- RuCuAl4(101) (space group P4/mmm), 6.7-Å-thick slab: DFT (PBEsol) (remark: doubtful: the k-mesh, or the interpolation on it, may be too coarse) D(E) averaged from about 0.2 eV below to about 0.2 eV above EF 0.507 states/eV per atom
- Ta4PtNi(101) (space group P4/mcc), 5.9-Å-thick slab: hybrid DFT (HSE06) (remark: doubtful: it includes the strain energy of another functional's geometry) surface energy 2.86 J/m^2